Simulation summary

[r2SCAN] ThBeSn (P6_3/mmc, No. 194): net magnetization = 0.00 μ_B/atom